Cl2 on the bare iridium (111) surface, coverage 0.98 per nm², reacted: split into 2 × Cl (on Ir), 1 Cl-Cl bond opened
functional: r²SCAN+rVV10
shortest bond length between an Cl atom of the adsorbate and an Ir atom of the surface: 2.46 Å